Computed values

formula	case	method	remark	result
additional He atom in a-WN	in one cell, at the most stable site, with nearby atoms N 2.18, N 2.20, N 2.40, W 2.68, W 2.81, W 2.93, W 3.00, W 3.01, W 3.07, W 3.10, W 3.28, W 3.40 Å away	DFT-r2SCAN	a learned potential made the glass	lowest of the three He vibrational frequencies with host atoms fixed 206 1/cm; He local vibrational mode (LVM) frequency (middle of three, fixed host) 400 1/cm; ω_max of the three He vibrational modes in the frozen-host approximation 661 1/cm
Ru(10-10) with 1.1 Cl per nm² on its terrace	etch step *RuCl + *Cl → RuCl2(g) (the Ru is an adatom, and takes Cl from the terrace), 0.92 nm² cell	rev-vdW-DF2//r²SCAN+rVV10	not checked against measurements; its electronic state is in doubt; r2SCAN+rVV10's magnetism here may be an artefact; the open-shell product is less sure; the saddle may be that of another motion	overall barrier including desorption (largest rise from any state to a later one) 6.36 eV